DFT results

adsorbate-free Mo(110), surface Mo atom (bonded to 2 H and 10 Mo; level with the adsorbate-free surface's top heavy atom; one of 2 alike) beside reacted H2 (split into 2 × H (on Mo)), areal coverage of 0.89 per square nanometer by RPBE ΔSCF on r2SCAN+rVV10 geometries (remark: other products may be lower) -> core-level Mo 3d5/2 binding energy (from the Fermi level, calibrated to one measured line) 227.81 eV, core-level Mo 3d5/2 binding-energy shift (relative to the substrate's own line) -0.09 eV